{"compound": "α-quartz GeO2", "measured": "formation enthalpy = -131.7 kcal/mol (quartz type)", "method": "hybrid DFT (HSE06)", "E_form [eV per atom]": -1.74}
{"compound": "Ba4Sr8Mg3In", "space_group": "I4mm, no. 107", "method": "r2SCAN+SOC", "remark": "doubtful: it includes the strain energy of another functional's geometry", "E_form [eV per atom]": -0.10}
{"compound": "HfAuIn", "space_group": "I4/mmm", "method": "DFT (PBEsol)", "E_form [eV per atom]": -0.37}
{"compound": "Cs6K4CuAgSb4", "space_group": "P2/m, no. 10", "method": "DFT (r2SCAN)", "E_form [eV per atom]": -0.53}
{"compound": "V3C2", "space_group": "Cmcm", "method": "MACE-MPA-0 (machine-learned potential)", "E_form [eV per atom]": -0.52}
{"compound": "Rb3Na2AuSb2", "space_group": "R-3m, no. 166", "method": "MS-PBEl", "remark": "doubtful: it includes the strain energy of another functional's geometry", "E_form [eV per atom]": -0.45}
{"compound": "Bi2S2Te", "space_group": "R3m, no. 160", "system": "atomically thin sheet, 1L", "method": "PET-OMAD-S+D3(BJ) (machine-learned potential)", "E_form [eV per atom]": -0.31}
{"compound": "Mg3Sc4Rh", "space_group": "P4/mmm, no. 123", "method": "DFT (r2SCAN)", "E_form [eV per atom]": -0.30}
{"compound": "Y6ZnSe5", "space_group": "C2/m, no. 12", "method": "DFT (PBEsol)", "E_form [eV per atom]": -1.63}
{"compound": "UCuGa", "space_group": "P63/mmc", "method": "DFT (r2SCAN)", "E_form [eV per atom]": -0.22}
{"compound": "HfCuZn", "space_group": "P-6m2, no. 187", "method": "hybrid DFT (HSE06)", "remark": "doubtful: it includes the strain energy of another functional's geometry", "E_form [eV per atom]": -0.12}
{"compound": "PtNi3", "space_group": "I4/mmm", "method": "SevenNet-l3i5 (machine-learned potential)", "E_form [eV per atom]": -0.09}
{"compound": "TiNb5Ni9", "space_group": "Cm", "method": "DFT (PBEsol)", "E_form [eV per atom]": -0.17}
{"compound": "InAlO3", "space_group": "Pnma, no. 62", "method": "rSCAN", "remark": "doubtful: it includes the strain energy of another functional's geometry", "E_form [eV per atom]": -2.60}
{"compound": "Sr3AlGaAs4", "space_group": "Cm", "method": "hybrid DFT (HSE06)", "remark": "doubtful: it includes the strain energy of another functional's geometry", "E_form [eV per atom]": -1.00}
{"compound": "Ca2LaYAg2Te6", "space_group": "C2/m, no. 12", "method": "DFT (LDA)", "remark": "doubtful: it includes the strain energy of another functional's geometry", "E_form [eV per atom]": -1.16}
{"compound": "KGaSe2", "space_group": "C2/c, no. 15", "method": "SCAN+rVV10", "E_form [eV per atom]": -1.03}
{"compound": "Zr3Si2Ge", "space_group": "C2/c, no. 15", "method": "mBEEF", "remark": "doubtful: it includes the strain energy of another functional's geometry", "E_form [eV per atom]": -0.89}
{"compound": "MgScRhPd", "space_group": "F-43m", "method": "PET-MAD-S 1.6 (machine-learned potential)", "E_form [eV per atom]": -0.85}
{"compound": "HfZrTi6Mn4", "space_group": "I4/mmm, no. 139", "method": "DFT (PBEsol)", "E_form [eV per atom]": -0.17}
{"compound": "SnGe3C6", "space_group": "R3m, no. 160", "method": "DFT (LDA)", "remark": "doubtful: it includes the strain energy of another functional's geometry", "E_form [eV per atom]": 1.03}
{"compound": "Cs2Pb2STe2", "space_group": "C2/m, no. 12", "method": "GAM", "remark": "doubtful: it includes the strain energy of another functional's geometry", "E_form [eV per atom]": -0.62}
{"compound": "Ta2VN3", "space_group": "R32", "method": "optB86b-vdW", "E_form [eV per atom]": -1.36}
{"compound": "Ba3Mg2In7", "space_group": "R-3m, no. 166", "method": "SOGGA", "remark": "doubtful: it includes the strain energy of another functional's geometry", "E_form [eV per atom]": -0.40}